According to MS2, Sn2TiSiO8 [Immm] (remark: doubtful: it includes the strain energy of another functional's geometry) has an enthalpy of mixing ΔH_mix from the Cmmm end members SnSiO4 and SnTiO4 of 17.80 meV atom⁻¹.